First-principles data

A (100) slab of Sr<sub>3</sub>As<sub>2</sub> (Immm) (9.1-Å-thick slab) was studied in HISS (remark: doubtful: it includes the strain energy of another functional's geometry), where its surface energy equals 0.8 J/m².